Formula & Space group & Theory & Maximum ρλ over the transport axes [×10⁻¹⁶ Ω m²] \\
\hline
monoclinic La$_6$Bi$_2$Sb$_3$Se & C2/m, monoclinic & r2SCAN+rVV10 & 60.2 \\
monoclinic Sc$_5$HfN$_6$ & C2/m, monoclinic & DFT (r2SCAN) & 22.9 \\
tetragonal SrPt$_4$Ga$_2$ & P4$_2$/mnm, tetragonal & DFT (r2SCAN) & 26.0 \\
Ti4Pd2In5 & P2/m & DFT (r2SCAN) & 82.3 \\